DFT results

Task: estimate the PBEsol result for the (010) surface plane of ordered In0.4Ga0.2Al0.4As in Cm (8.4 Å film).
Answer: ionization energy 5.14 eV

Task: estimate the PBEsol result for the (11-20) surface of InGaAlAs3 in P3m1 (8.2 Å film).
Answer: ionization energy 5.12 eV

Task: estimate the PBE result for the (11-20) surface of WSiC2 in P3m1 (7.7 Å film).
Answer: ionization energy 4.84 eV

Task: estimate the optB86b-vdW result for a sheet of InGaSSe in R3m (4 layers) (remark: doubtful).
Answer: ionization energy 4.69 eV